[r2SCAN on HSE06 geometries] cubic C (Fd-3m), (Va_C–Be_C) defect complex, charge -1, spin 1/2, about Cs symmetry: total beryllium spin population = -0.02 electrons, total carbon spin population = 1.02 electrons
[DD-PBE0 on HSE06 geometries] wurtzite GaN (P6_3mc), (Be_i–Li_Ga) defect complex, charge +1, spin 1/2, about Cs symmetry: total beryllium spin population = 0.00 electrons, total gallium spin population = -0.01 electrons, total lithium spin population = 0.03 electrons, total nitrogen spin population = 0.98 electrons